{"compound": "Ag3Cd2BiO6", "space_group": "C2/m", "method": "DFT (r2SCAN)", "lattice constant a [Å]": 5.834, "lattice constant b [Å]": 10.14, "lattice constant c [Å]": 6.687, "density [g/cm³]": 7.523, "mean distance to the nearest neighbour [Å]": 2.116, "β of the conventional cell [°]": 107.8}
{"compound": "LiYSSe", "space_group": "R3m", "method": "DFT-PBEsol", "mean electron effective mass [m_e]": 0.42}